Simulation summary

4H-carborundum, oxygen–boron complex (O_C–B_C), 4H polytype, charge 0, spin 1/2, on the hexagonal site of C and the quasi-cubic site of C, about Cs symmetry, nucleus: Si with 4 C at 1.86 to 1.90 Å, 3.09 Å from the atom with the most spin, mean of 2 alike
functional: r2SCAN on HSE06 geometries
remark: the isotropic part lacks core polarization
isotropic hyperfine constant a(²⁹Si): -29.6 MHz
²⁹Si anisotropic hyperfine parameter b (with A∥ = a + 2b): -1.21 MHz

diamond cubic elemental silicon, carbon–carbon complex (Cᵢ–C_Si), charge 0, spin 1, about D2d symmetry, nucleus: Si with 4 Si at 2.35 Å, 5.49 Å from the atom with the most spin, mean of 8 alike
functional: DD-PBE0 on HSE06 geometries
remark: the isotropic part lacks core polarization
isotropic hyperfine constant a(²⁹Si): -6.96 MHz
²⁹Si anisotropic hyperfine parameter b (with A∥ = a + 2b): -0.59 MHz